Crystal & Space group & Case & Functional & Computed electronic band gap [eV] \\
\hline
tetragonal Ru2Si2Y(100) & I4/mmm & t_film = 6.2 Å & rev-vdW-DF2 & 0.00 \\